Computed values

pristine RuAl (110) facet, surface Ru atom (bonded to H, 6 Al and 4 Ru, and to C and N of the adsorbate; 0.2 Å above the adsorbate-free surface's top heavy atom) beside reacted Ta(NMe2)5 (split into C8H24N4Ta (on Al and Ru), C2H5N (on Al and Ru) and H (on Ru)), coverage 1.00 × 10¹⁴ cm⁻²; RPBE ΔSCF on r2SCAN+rVV10 geometries (remark: its lab check passed, but had no case like this; other products may be lower); Ru 3d5/2 CLS relative to the substrate component 0.90 eV